First-principles data

Crystal & Space group & System & Method & Remark & Result \\
\hline
AlInCd3S6 & R3m & - & PET-OMat-S+D3(BJ) (machine-learned potential) & - & second-order elastic constant C44 13.72 GPa; νH 0.394 \\
TiCs2Cl4Br2 & C2/m & - & r2SCAN & without LO-TO splitting & top zone-centre optical mode 320 cm^-1 \\
CuMoNbZr & F-43m & - & HSE06 & without LO-TO splitting & top zone-centre optical mode 212 cm^-1 \\
MnAuPt6 & Fm-3m & - & SCAN & not the ground state & total magnetic moment per atom 0.64 μB per atom \\
Mg2TiCu & I4/mmm & - & PBEsol & without LO-TO splitting & top zone-centre optical mode 288 cm^-1 \\
CuHgBa2 & R3m & - & r2SCAN & - & E_form -0.25 eV/atom \\
Pt3Se2S6 & P1 & - & HSE06 & - & D(E) averaged from about 0.4 eV below to about 0.4 eV above EF 0.277 states/eV per atom \\
cadmium hafnate (CdHfO3) & R-3 & +0.8% (10-10) biaxial strain & HSE06 & - & calculated smallest valence-to-conduction band gap at the same k-point 4.647 eV; energy difference ΔE with respect to the unstrained lattice 1.106 meV per atom; half-trace of the in-plane stress tensor (compression negative) 1.663 GPa \\
ordered Mg2PdSn0.5Ge0.5 & P-6m2 & - & PET-MAD-S 1.6 (machine-learned potential) & - & incompressibility 74 GPa \\
HfSe2IBr & C2 & - & BEEF-vdW & - & direction-averaged hole mass mh (harmonic mean) 2.459 m_0; energy relative to the composition-weighted average of HfSe2I2 and HfSe2Br2 in their C2/m forms 8.251 meV per atom \\
Ti3Ir & Immm & - & r2SCAN+rVV10 & - & D(E) averaged from about 0.2 eV below to about 0.2 eV above EF 0.978 states/eV per atom; mean Fermi speed 2.922 10⁵ m/s \\
V4CoTiHf2Ge4 & Amm2 & - & r2SCAN+rVV10 & - & calculated bandgap 0.00 eV \\